crystal  symmetry  theory  remark  highest optical phonon frequency at Γ [1/cm]
alpha-LiMgN  F-43m  PET-OMAD-S (machine-learned potential)  without LO-TO splitting  493